RuSr2LiO6 in Fm-3m, no. 225, neutral Li on the Ru site (Li_Ru), supercell size: 40 atoms, reference: pure elements; optB88-vdW (remark: doubtful: it includes the strain energy of another functional's geometry); energy of formation 7.0 eV
Sb2CrS6 in P-1, no. 2, Se substitutional on S (Se_S) (next to 1 Cr and 2 Sb), 1 out of 24; PBEsol+DMFT; largest local d moment surviving at long times in the paramagnet 2.930 μB; largest instantaneous d-electron local moment 3.206 μB
stannite-type SnCdCu2Te4, S substitutional on Te (S_Te), x_S = 6.25%; revPBE0; calculated electronic gap between occupied and empty levels 1.283 eV
TlSe-type InGaTe2 in I4/mcm; DFT-HSE06 (remark: doubtful: it includes the strain energy of another functional's geometry); ΔHf -0.4 eV/atom
VTe2H in R3m, no. 160, 2D sheet, 1L; TASK; electron band mass 0.57 m0
NiPtHf2Si2 in R3m, no. 160; DFT-HSE06; calculated energy gap 1.2 eV
TaCr3Ag2S8 in P2/m, no. 10, neutral missing S atom (v_S) (next to 2 Ag and 3 Cr), 28 atoms per supercell; DFT-PBEsol (remark: not the ground state); net spin magnetization integrated over the cell 18 μB; largest local magnetic moment (spin contribution) 2.714 μB
CaSnN2 in I-42d, C substituting for N, 1 in 16; SCAN+rVV10 (remark: doubtful: it includes the strain energy of another functional's geometry); substitutional energy 3.4 eV